Simulation summary

Crystal  Case  lab value  Method  Length of lattice vector a [Å]  Cell length c [Å]  ρ$_{calc}$ [g cm⁻³]  Mean nearest-neighbour distance [Å]  Shortest center-to-vertex distance in the Ag coordination polyhedron [Å]  Longest Ag–X distance (X = first-shell neighbor) [Å]
chalcopyrite AgAlSe$_2$  +0.8% uniaxial strain along [110]  unstrained AgAlSe2 (chalcopyrite, I-42d): a = 5.968, c = 10.77 Å (298 K), density = 5.07 g/cm³ (X-ray)  HSE06  6.029  10.91  4.903  2.466  2.675  2.681